First-principles data

With r²SCAN, we obtain for Er<sub>3</sub>Ni<sub>7</sub>B<sub>2</sub>(0001) (P6<sub>3</sub>/mmc) (remark: on (0001), nearest to Ni) a r2SCAN dissociative adsorption energy of CH<sub>4</sub> (adjacent fragments) of -1.17 eV. With r²SCAN, we obtain for the (010) surface of LuNiIn2 (Cmcm) (remark: on (010), C next to Lu, H to In and Lu) a r2SCAN dissociative adsorption energy of CH<sub>4</sub> (adjacent fragments) of 0.44 eV. With r²SCAN, we obtain for Pd<sub>3</sub>Se(0 0 1) (Cmcm) (remark: on (001), next to Pd) a r2SCAN dissociative adsorption energy of CH<sub>4</sub> (adjacent fragments) of 0.56 eV. Calculations on Sc<sub>3</sub>Hf<sub>2</sub>Sn<sub>3</sub>(0 0 1) (Cmcm) with r²SCAN (remark: on (001), C next to Sc, H to Hf and Sc) yield a r2SCAN dissociative adsorption energy of CH<sub>4</sub> (adjacent fragments) of -0.90 eV.